Computed values

Within PBEsol on HSE06 geometries, the S_C-B_C associate in 4H-SiC (4H polytype, charge 0, spin 1/2, on the hexagonal site of C and the quasi-cubic site of C, about C1 symmetry, nucleus: S with 4 Si at 2.16 to 2.28 Å, part of the defect, 2.28 Å from the atom with the most spin) (remark: probably depends on the cell's size) is found to have a ³³S quadrupolar coupling constant CQ of 3.57 MHz and a ∫(ρ↑ − ρ↓) dV over the atom's Voronoi cell of 0.024 electrons.
The S_O-F_O associate in m-HfO2 (charge 0, spin 1/2, on the O site with 3 Hf at a mean 2.08 Å and the O site with 3 Hf at a mean 2.08 Å, about C1 symmetry, nucleus: S with 4 Hf at 2.40 to 3.03 Å, 1 F at 2.63 Å and 2 O at 2.73 to 2.75 Å, part of the defect, 2.4 Å from the atom with the most spin) was studied in PBEsol on HSE06 geometries (remark: this charge is never the stable one), where its ³³S quadrupolar coupling constant CQ equals -7.28 MHz and its ∫(ρ↑ − ρ↓) dV over the atom's Voronoi cell equals 0.018 electrons.
The S_Si-Pt_Si associate in Si (charge +1, spin 1/2, about C1 symmetry, nucleus: S with 3 Si at 2.33 Å and 1 Pt at 2.45 Å, part of the defect, 2.45 Å from the atom with the most spin) was studied in DD-PBE0 on HSE06 geometries, where its ³³S quadrupolar coupling constant CQ equals 15.5 MHz and its ∫(ρ↑ − ρ↓) dV over the atom's Voronoi cell equals 0.022 electrons.
Within PBEsol on HSE06 geometries, the S_O-Ga_Si associate in α-quartz SiO2 (P3_221) (charge 0, spin 1/2, about C1 symmetry, nucleus: S with 1 Si at 2.12 Å and 1 Ga at 2.34 Å, part of the defect and with the most spin) is found to have a ³³S quadrupolar coupling constant CQ of -30.4 MHz and a ∫(ρ↑ − ρ↓) dV over the atom's Voronoi cell of 0.736 electrons.
The S_N-Hf_Al associate in AlN (charge +1, spin 1/2, about Cs symmetry, nucleus: S with 3 Al at 2.21 Å and 1 Hf at 2.41 Å, part of the defect, 2.41 Å from the atom with the most spin) was studied in HSE06, where its ³³S quadrupolar coupling constant CQ equals 1.99 MHz, its asymmetry parameter η equals 0.21, its ∫(ρ↑ − ρ↓) dV over the atom's Voronoi cell equals 0.079 electrons, its PAW-sphere s spin population of the atom equals -0.003 electrons, its l = 1 component of the spin population in the atom's PAW sphere equals -0.011 electrons and its d-orbital spin population in the atom's PAW sphere equals 0.024 electrons.